Mo [Im-3m], at 8 GPa
functional: DFT (PBE)
electronic density of states near the Fermi level (within about 0.2 eV): 0.614 states/eV per atom
mean carrier speed at the Fermi energy: 8.071 10⁵ m/s